## Hg5Se4Te (P3m1), -0.5% uniaxial strain along [0001]
DFT (PBEsol) results
energy relative to the unstrained cell: 0.144 meV/atom
uniaxial stress, positive in tension: -0.295 GPa

## RuIr₈ (I4/mmm), uniaxial [100] strain of +1.5%
MACE-MPA-0 (machine-learned potential) results
energy relative to the unstrained cell: 5.799 meV/atom
uniaxial stress, positive in tension: 8.411 GPa